{"compound": "Ag8GaAl7Te16", "space_group": "I-4", "method": "HSEsol", "formation energy per atom [eV/atom]": -0.45}
{"compound": "gamma-samarium metal", "system": "non-spin-polarized", "method": "r²SCAN", "formation energy per atom [eV/atom]": 0.12}
{"compound": "K3GaTe3", "space_group": "P21/c", "method": "r2SCAN+rVV10", "formation energy per atom [eV/atom]": -1.04}
{"compound": "Cu4TiS4", "space_group": "I-42m", "method": "r²SCAN", "formation energy per atom [eV/atom]": -0.74}
{"compound": "Cs2NiO2", "space_group": "I4/mmm", "method": "r²SCAN", "formation energy per atom [eV/atom]": -1.30}
{"compound": "Co2Sn3Te3", "space_group": "R-3", "method": "r²SCAN", "formation energy per atom [eV/atom]": -0.21}
{"compound": "Sr2CeNb2N6", "space_group": "I4/mmm", "method": "HSE06", "formation energy per atom [eV/atom]": -1.26}
{"compound": "sulvanite-type copper tantalum selenide", "method": "r2SCAN+rVV10", "formation energy per atom [eV/atom]": -0.57}
{"compound": "MnPd72Si23", "space_group": "P1", "method": "PBEsol", "formation energy per atom [eV/atom]": -0.62}
{"compound": "V9Fe3Ga4", "space_group": "Pm", "method": "r²SCAN", "formation energy per atom [eV/atom]": -0.20}
{"compound": "Y4AlN3", "space_group": "P63/mmc", "method": "r2SCAN+rVV10", "formation energy per atom [eV/atom]": -1.57}
{"compound": "Mg3Pt2Ga", "space_group": "Fd-3m", "method": "r²SCAN", "formation energy per atom [eV/atom]": -0.77}
{"compound": "AgCd2AlTe4", "space_group": "I-42m", "method": "r2SCAN+rVV10", "formation energy per atom [eV/atom]": -0.46}
{"compound": "ScGeSe", "space_group": "P4/nmm", "method": "r²SCAN", "formation energy per atom [eV/atom]": -1.18}
{"compound": "chalcopyrite CdSiSb2", "method": "HSE06+D3", "formation energy per atom [eV/atom]": 0.08}
{"compound": "Ca2In2O5", "space_group": "Ima2", "method": "r²SCAN", "formation energy per atom [eV/atom]": -2.38}
{"compound": "CuCdGaTe3", "space_group": "Cm", "method": "r2SCAN+rVV10", "formation energy per atom [eV/atom]": -0.36}
{"compound": "strontium magnesium tantalate (Sr3MgTa2O9)", "space_group": "P-3m1", "method": "HSE06", "formation energy per atom [eV/atom]": -3.11}
{"compound": "PbZr15O32", "space_group": "P1", "method": "r²SCAN", "formation energy per atom [eV/atom]": -3.56}
{"compound": "aluminate sodalite Cd4Al6O12Te", "method": "r²SCAN", "formation energy per atom [eV/atom]": -2.55}
{"compound": "Zn2Si2AsP3", "space_group": "C2", "method": "r²SCAN", "formation energy per atom [eV/atom]": -0.37}
{"compound": "Y2GeAs", "space_group": "Cmcm", "method": "r²SCAN", "formation energy per atom [eV/atom]": -1.38}
{"compound": "Hf27C18N10", "space_group": "P3m1", "system": "non-spin-polarized", "method": "r²SCAN", "formation energy per atom [eV/atom]": -1.34}
{"compound": "La7ScTi8Sb8O48", "space_group": "P312", "method": "r2SCANh", "formation energy per atom [eV/atom]": -2.84}